Simulation summary

With DFT (r2SCAN), we obtain for an O vacancy holding one H (charge 0; as H on metal; the missing O was bonded to 1 In and 2 Ga; nearest metals Ga at 1.7 Å, In at 2.2 Å, Ga at 2.4 Å, Ga at 3.4 Å and Ga at 3.8 Å) in amorphous 2:3:1 indium-gallium-zinc oxide (remark: not checked against measurements; a learned potential made the glass; this form is never the stable one in HSE06) a standard deviation σ of the entire In, Ga and H hyperfine pattern in ESR of 108.7 mT, a square root of the second central moment of the full EPR spectrum due to In, Ga and H hyperfine interactions without the nucleus contributing most of 69.3 mT and an effective fraction of the ~170-atom cell over which the spin is delocalised (participation ratio) of 0.043. With LAK with a full core hole on r2SCAN geometries, we obtain for an O atom (neighbours Zn at 1.97 Å (which has 4 O), Zn at 2.03 Å (4 O), In at 2.05 Å (4 O), Zn at 2.05 Å (4 O)) in amorphous In-Zn oxide (In:Zn = 1:2) (defect-free, quenched sample 5, 1 eV broadening, energy scale calibrated to ZnO's measured peak) (remark: not checked against measurements; a learned potential made the glass) an absolute height of the 1st of 3 peaks in the oxygen K-edge absorption spectrum of 0.96 Mb, an O K-edge absorption cross section at the 2nd of 3 peaks of 0.78 Mb and an O K-edge XANES intensity at the top of peak 3 of 3 (as a cross section) of 0.65 Mb. Calculations on the entrance-channel complex of the gas-phase NiClI + HI → NiI2 + HCl protolysis (spin triplet) with PW6B95-D3(BJ)//ωB97X-D3(BJ) (remark: not checked against measurements) yield an enthalpy relative to the separated reactants at 298 K of -41.1 kJ mol⁻¹. With DFT (r2SCAN), we obtain for an O atom (bonded to 3 In and 1 Zn at 2.03 to 2.30 Å) in amorphous 3:1:1 indium-gallium-zinc oxide (quenched, defect-free, sample ID 7) (remark: such values missed their lab check; a learned potential made the glass) a NQCC C_Q for ¹⁷O of 3.45 MHz and an electric-field-gradient (EFG) asymmetry η of 0.48. Calculations on an Y–Zn defect pair (YAl–ZnAl) in α-alumina [R-3c] (charge 0, spin 1/2, about C1 symmetry, nucleus: O with 4 Al at 1.86 to 2.00 Å, 2.48 Å from the atom with the most spin) with hybrid DFT (HSE06) yield a ¹⁷O principal hyperfine coupling constant (smallest in magnitude) of 1.63 MHz, an intermediate-magnitude principal value of the ¹⁷O hyperfine tensor of 1.71 MHz, a principal component of A(¹⁷O) with the largest absolute value of -41.2 MHz and a core-polarisation term of the isotropic ¹⁷O HFCC of 11.7 MHz. With harmonic transition-state theory on optB88-vdW//rev-vdW-DF2, we obtain for CH3OH* dissociation to CH3O* + H* on CO/Ir(111) with 3.9 CO species/nm² (slab cell with a surface area of 1.03 nm²) (remark: the same calculation in rev-vdW-DF2 missed its lab check on clean surfaces' barriers; any barrier to entering the layer is left out) a log10 of the reactive sticking probability at 300 °C, assuming no blocking by the layer of -4.3. With DFT (r2SCAN), we obtain for oxygen vacancy in amorphous indium–yttrium oxide (In:Y atomic ratio 5:1) (remark: a learned potential made the glass; probably too shallow; leaves out levels buried in the valence band; some of its traps are shallow in r2SCAN, and may ionise in a larger cell) an inter-site standard deviation of the occupied defect-state Kohn-Sham eigenvalue, charge 0 of 0.23 eV. Calculations on K migration by the vacancy mechanism in ZrC [Fm-3m] (on Zr's site, paired with a vacancy of Zr) with PBEsol on r2SCAN geometries (remark: the same calculation in r2SCAN missed its lab check; a lower path may be missing) yield a Q at fixed vacancy concentration of 0.52 eV. With transition-state theory on PBEsol, we obtain for a single Ni adatom at a B step (with a triangular microfacet) of Pd(111) (remark: the same calculation in r2SCAN+rVV10 missed its lab check on barriers) a Γ_hop per path on the terrace at 25 °C of 8.9e+09 s⁻¹, a Γ_hop per path on the terrace at 100 °C of 2.8e+10 s⁻¹ and a Γ_hop per path on the terrace at 250 °C of 1e+11 s⁻¹. Calculations on interstitially incorporated Nb in amorphous InGaZnO4 (defect charge +5, energetically preferred site of each cell, arithmetic mean over cells) with DFT (r2SCAN) (remark: a learned potential made the glass) yield a Q_B(Nb) of 2.86 e and a total magnetization of 0.0 μ_B. With rev-vdW-DF2, we obtain for CH2CH2NCH2 on Al-terminated Ni2Al3(10-11) (remark: this method missed its lab check) a formation energy w.r.t. CH4(g) + NH3(g) + H2(g) of 1.65 eV. Calculations on the reaction Hf-N + HCl → Hf-Cl + H-N of one molecule with one Hf-N bond in Hf2Si2O5N2 (amorphous) (one representative site, d(Hf–N) = 2.41 Å, attacked Hf bound to 5 O + 3 N, leaving N to 2 Si + 2 Hf, ∠Hf–N–X = 90°, 97°, 129°) with rev-vdW-DF2 on r2SCAN+rVV10 geometries (remark: the same calculation in r2SCAN+rVV10 missed its lab check on reaction energies; a learned potential made the glass; other bonds change too; the search is unsure in glasses with a metal; the molecule falls apart with no barrier; the attacked bond doesn't fully break) yield an energy change on reaction, starting from the free gas and the gas-free glass (negative when favoured) of 0.26 eV. With ωB97X-D3(BJ), we obtain for the gas-phase protolysis MoI4 + HCl → MoClI3 + HI a bond length r(Mo–I) (reactant 1, reacting bond) of 2.53 angstrom, a MBO(Mo–I) for the reacting bond in the first reactant of 1.28, a Mo partial charge in the first reactant (Hirshfeld scheme) of 0.34 e, a R_H–Cl (reacting bond in reactant 2) of 1.28 angstrom and a Mayer bond order of the second reactant's reacting hydrogen–chlorine bond of 0.99. With r2SCAN molecular dynamics, we obtain for the recoil ejection of H from the surface of Ge(100)-(2×1), with one SH and one H on each dimer, and every SH on the same side of the row (kick along the outward normal to the H atom, which has 1 H-S bond to the surface and is outermost, 1.28 nm² cell at 0 K) (remark: this method missed its lab check on differences between elements' cohesive energies; a weaker kick sends it skimming sideways, and might free it in the end; from the kinematics of one elastic head-on hit from behind, so not a sputtering threshold) a He ion energy at which the maximum energy transfer equals the threshold recoil energy of 6.91 eV, a Ne ion energy at which the maximum energy transfer equals the threshold recoil energy of 24.5 eV, an Ar ion energy at which the maximum energy transfer equals the threshold recoil energy of 46.3 eV, a Kr ion energy at which the maximum energy transfer equals the threshold recoil energy of 94.6 eV, a Xe ion energy at which the maximum energy transfer equals the threshold recoil energy of 147 eV and a min. e-beam energy for threshold recoil of 2.04 keV. With DFT (r2SCAN), we obtain for a Ga atom (bonded to 5 O; 3.63 Å from the defect) at an O vacancy with one H 2.1 Å away (charge -1; as H on metal; the missing O was bonded to 1 In, 1 Ga and 1 Zn; the metals nearest to the vacant site are Zn at 1.5 Å, Ga at 1.6 Å, In at 2.4 Å, Ga at 3.1 Å and Zn at 3.3 Å) in amorphous In-Ga-Zn oxide (In:Ga:Zn = 1:3:2) (remark: such values missed their lab check; a learned potential made the glass; the structure isn't a minimum in HSE06; metals trap two of the electrons, and in HSE06 such forms are almost never as stable as charge +1) a nuclear quadrupole coupling constant C_Q of ⁷¹Ga of -23.3 MHz and an electric-field-gradient (EFG) asymmetry η of 0.60. Calculations on the band of the antisymmetric C-H stretch of CH3 bonded to three Ru (4 modes per cell) at the reacting site before the step AlMe2* → AlMe* + Me* (earlier: AlMe3 monomer dissociates at its bond to Me) on bare Ru(0001) (1.0 nm² cell) with DFT-PBEsol (remark: not checked against measurements; one Me had left the Al atom beforehand, which the equation doesn't show; other bonds also changed, which the equation doesn't show) yield an out-of-plane IR intensity per cell of 0.1 km/mol.